Simulation summary

| Compound | Symmetry | Case | Functional | Remark | Result |
|---|---|---|---|---|---|
| (110)-oriented tetragonal Ti2WAl surface | P4/mmm | 9.1 Å thick film | DFT-r2SCAN | - | workfunction 4.65 eV |
| hexagonal PdZn5 | P-62m | - | HISS | - | D(E) averaged from about 0.4 eV below to about 0.4 eV above EF 0.206 states/eV per atom |
| tetragonal Ba4CaZn | P4/mmm | - | DFT-PBEsol | - | incompressibility 13 GPa |
| tetragonal Cs3CdH5 | I4/mcm | - | DFT-PBEsol | - | calculated largest gap near EF 2.413 eV; calculated HOMO-LUMO gap 2.413 eV |
| monoclinic LaCoAl | C2/m | - | r2SCAN-L | doubtful: it includes the strain energy of another functional's geometry | E_form -0.39 eV atom⁻¹ |
| tetragonal FeIn2O4 | I4_1/amd | neutral antisite In on the Fe sublattice, supercell of 28 atoms | DFT-r2SCAN | - | spin polarization near EF -69.92 %; total spin moment per cell 11.95 μB; largest atomic spin magnetic moment 3.460 μB |
| tetragonal Zr3GeO8 | I-42m | Ru replacing Zr (8-fold site), site fraction 1/6 | DFT-r2SCAN | - | a 5.013 Å; lattice constant c 10.32 Å; average distance from the dopant site to its 8 nearest neighbors 2.180 Å; change in cell volume per atom -1.928 % |
| Pb5Se4Te | I4/mmm | (001) surface, 15.4 Å film | HISS | - | calculated minimum direct band gap 0.846 eV |
| CuO | I4/m | neutral Cu vacancy, 32-atom cell | r2SCAN+D3(BJ) | - | D(E) averaged from about 0.4 eV below to about 0.4 eV above EF 0.491 states/eV per atom |
| YRhAl4Ge2 | R-3m | - | r2SCAN+D3(BJ)+SOC | - | D(E) averaged from about 0.2 eV below to about 0.2 eV above EF 0.226 states/eV per atom |
| monoclinic LaMoCuAl5 | C2 | - | DFT-PBEsol | - | average volume per atom 18.2 Å^3/atom |
| (100)-oriented tetragonal LaVO4 surface | P4/nbm | 11.5 Å thick film | DFT-HSE06 | - | CBM depth below vacuum 3.54 eV |
| bulk Janus 2H-MoSSe | - | two-dimensional structure, number of layers: 1 | SCAN | doubtful | directionally averaged hole effective mass (harmonic mean) 0.598 m_0 |
| tetragonal MgZrIn6 | P4/mmm | Ag replacing Mg, site fraction 1/4 | DFT-PBEsol | - | substitutional energy 0.61 eV |
| (110)-oriented full-Heusler MnPd2Sn surface | - | 8.9 Å thick film | r2SCAN+rVV10 | doubtful | spin polarization near EF -14.93 % |
| (100)-oriented orthorhombic FrNa2P surface | Pmmn | 9.9 Å thick film | SCAN+rVV10 | - | CBM depth below vacuum 2.47 eV |
| Ga2Te4S | C2/m | - | r2SCAN+rVV10 | doubtful: it includes the strain energy of another functional's geometry | excess enthalpy over a mechanical mixture of C2/m Ga2Te5 and C2/m Ga2S5 120.5 meV/atom |
| monoclinic Cs2AuCuSe2 | C2/m | neutral O interstitial, supercell of 36 atoms | DFT-PBEsol | - | calculated largest gap near EF 1.262 eV; calculated HOMO-LUMO gap 1.262 eV |
| monoclinic In5Ga2P6As | Cm | - | r2SCAN+D4 | - | calculated largest gap near EF 1.103 eV; calculated HOMO-LUMO gap 1.103 eV |
| monoclinic PbCd5S3Te3 | Cm | neutral Te vacancy (next to 2 Cd and 2 Pb), 36-atom supercell, referenced to the pure elements | DFT-r2SCAN | - | energy of formation 1.23 eV |
| (001)-oriented tetragonal Hf2TiO6 surface | P4_2/mnm | 14.0 Å thick film | HISS | - | IP 6.04 eV |
| tetragonal Co2PtTe4 | I4_1/amd | Se replacing Te, site fraction 1/16 | DFT-r2SCAN | - | a 7.572 Å; lattice constant c 10.69 Å; average distance from the dopant site to its 4 nearest neighbors 2.444 Å; change in cell volume per atom -1.152 % |
| Sr2SnO4 | P42/ncm | Ir substituting for Sn, 1 in 4 | PBEsol+SOC | doubtful: the moment doesn't fit the electron count, so bands are partly filled on this k-mesh | total spin moment per cell 0.538 μB; largest atomic spin magnetic moment 0.269 μB; highest atom-resolved orbital moment mL in absolute value 0.362 μB |
| trigonal Nb2W2S7Te | P3m1 | Sc replacing W (site 2 of 2), site fraction 1/6 | rev-vdW-DF2 | doubtful: it includes the strain energy of another functional's geometry | substitutional energy -1.16 eV |